## BeHg4Se5 in I-4, +0.8% biaxial strain in the (100) plane
PBEsol results
computed band gap: 0.00 eV

## Sr2CrO3H in Immm
r2SCAN results
remark: not the ground state
computed band gap: 0.00 eV

## LaCo2Ge2 in I4/mmm
HSE06 results
computed band gap: 0.00 eV

## NbAl2 in P6422
PBEsol+DMFT results
computed band gap: 0.00 eV

## Nb2SnS6 in C2/m
HSE06 results
computed band gap: 0.00 eV

## C20Br14N4 in P-1, at a pressure of 3 GPa
r2SCAN+D3(BJ) results
computed band gap: 1.24 eV

## Ag6Si2O7 (silver disilicate) in P2/c
mTASK results
remark: doubtful: the cell may not be fully relaxed
computed band gap: 0.91 eV

## ordered Ag2Te0.5S2.5 in I4/m, at a pressure of 5 GPa
HSE06 results
computed band gap: 0.00 eV

## RuNb3 in P21/m
r2SCAN results
computed band gap: 0.00 eV

## Mg3Pb3Cu4In4 in Cm, Cm order with 88% unlike pairs
PBEsol results
computed band gap: 0.00 eV

## PbSn5Te6 in C2/m
WC results
remark: doubtful: the gap is so narrow that the bands may be crossed or inverted
computed band gap: 0.05 eV

## In3Ga3P2As4 in P3m1
HSE06 results
computed band gap: 0.78 eV

## Hf2TiV2Se10 in P-3m1
HISS results
computed band gap: 0.00 eV

## TiVN2 in R-3m
PBEsol+DMFT results
computed band gap: 0.00 eV

## Sr3CoBi2O9 in P-3m1
HSE06 results
computed band gap: 0.00 eV

## AlPd3 in Pm-3m, lattice fixed to that of CrPd3
HSE06 results
computed band gap: 0.00 eV